BiTi2O4 (C2/m) / DFT (r2SCAN) / theoretical energy band gap 0.00 eV
orthorhombic NbTa$_{2}$O$_{7}$F (Cmmm, orthorhombic) / DFT (r2SCAN) / E$_{form}$ -3.03 eV per atom
CuCr2O4 (I41/amd) / r²SCAN+U / E$_{form}$ -1.92 eV per atom [expt.: formation enthalpy -1293.3 kJ/mol (tetragonal, 298 K)]
triclinic Ti$_{3}$B$_{8}$O$_{6}$N$_{8}$(001) (P$\bar{1}$, triclinic) / DFT (r2SCAN) / specific surface energy 0.06 J/m2
La3CBi (Pnma), (012) surface / DFT (r2SCAN) / specific surface energy 0.71 J/m2
orthorhombic tantalum tungsten cobalt boride (TaW$_{2}$CoB$_{3}$) (Cmcm, orthorhombic), (170)-oriented surface / DFT (r2SCAN) / specific surface energy 3.70 J/m2
trigonal scandium aluminum nitride (ScAlN$_{2}$) (P3m1, trigonal) / DFT (r2SCAN) / K$_{0}$ 186 GPa
hexagonal Mo$_{2}$ScAs$_{2}$S$_{2}$ (P6$_{3}$/mmc, hexagonal), without spin polarization / DFT (r2SCAN) / ρ$_{calc}$ 5.86 g/cm^3 / cohesive energy 4.65 eV per atom / N(E$_{F}$) 0.372 per eV per atom
orthorhombic scandium palladium silicide (ScPdSi) (Pnma, orthorhombic), (112)-oriented surface / DFT (r2SCAN) / specific surface energy 1.60 J/m2
orthorhombic Sn$_{3}$Al$_{2}$Ga$_{8}$Mg$_{3}$P$_{16}$ (Pmn2$_{1}$, orthorhombic) / DFT (r2SCAN) / E$_{form}$ -0.48 eV per atom
SrSn2P2 (R-3m) / r²SCAN+rVV10 / mean atomic volume 25.8 Å^3/atom
orthorhombic TaAlLaSrO$_{5}$N(100) (Imm2, orthorhombic) / DFT (r2SCAN) / specific surface energy 1.46 J/m2